First-principles data

Formula & Symmetry & Theory & Result \\
\hline
tetragonal magnesium hafnium nitride MgHf$_4$N$_5$ & I4/m, tetragonal & PBEsol & theoretical energy band gap 0.0 eV \\
monoclinic lead tin oxide Pb$_2$SnO$_6$ & C2/c, monoclinic & r2SCAN & shear modulus 44 GPa; Young's modulus 118 GPa \\